{"compound": "zinc-blende SiGe", "system": "defect pair of a phosphorus dopant on a silicon site and a vacant germanium site, chemically ordered alloy, total spin moment of 1 μ_B in the 0 charge state and 0 μ_B in the -1 charge state", "method": "HSE", "remark": "the same atoms are lower as another defect; such energies were too low in their lab check", "vertical emission energy if radiative (electron capture at charge 0) [eV]": 0.31, "vertical photoionization energy (electron release from charge -1) [eV]": 0.88, "vertical emission energy if radiative (hole capture at charge -1) [eV]": 0.21, "vertical photoionization energy (hole release from charge 0) [eV]": 0.78}
{"compound": "Mg/W(100) (single adatom)", "method": "r2SCAN+rVV10", "remark": "this method missed its lab check on barriers; the slab's magnetism may be an artefact", "hopping diffusion barrier in the easiest direction [eV]": 0.532}
{"compound": "reaction ScCp3* + H* → ScCp2* + CpH* on Al/Sc-terminated Al3Sc(111) precovered with 6.9 H per nm²", "system": "surface cell area 2.03 nm²", "method": "r2SCAN+rVV10//rev-vdW-DF2", "remark": "the same calculation in rev-vdW-DF2 missed its lab check on clean surfaces' barriers; the surface itself rearranges; the search may have missed a lower arrangement of the layer; a lower path, on which other bonds change too, may exist; only an estimate, as no saddle converged; the clean surface's cell may differ in width; the clean surface's value is doubtful", "energy of the transition state less that on the clean surface, both relative to the gas [eV]": 1.12}
{"compound": "hydroxylated α-Al2O3(0001) surface with 15.3 bridging OH groups per nm²", "system": "band of the bend of OH bonded to two Al (mixed with the antisymmetric Mo-F stretch of F bonded to Mo; the 7th highest in wavenumber of 7 such; one mode per cell) at the reacting site before the step O-H* + (O)2MoF4* → (O)3MoF3* + HF (earlier: MoF6 binds at O-H and loses F as HF, then the grafted group loses F as HF to another O-H), cell area 1.4 nm²", "method": "r2SCAN+rVV10", "remark": "less sure, as it couples to atoms that were held", "share of the named motion in the band [%]": 31}